1. C2 Si1 Ti1 (P3m1): HSE03 calculated smallest direct gap 1.542 eV
2. Al2 Ga1 P3 (P3m1), (11-20) surface plane, film 5.8 angstroms in thickness: AM05 ionization potential 5.34 eV
3. copper, (111)-oriented film, approximately 10 Å thick: PBEsol density of states within about 0.2 eV of the Fermi level 0.316 states/eV per atom
4. ordered Sn$_{0.5}$Ge$_{0.5}$Bi$_{2}$Te$_{4}$ (Cm), two-dimensional (2D) nanosheet, number of layers: 1: PET-OMat-S+D3(BJ) (machine-learned potential) energy of formation -0.14 eV per atom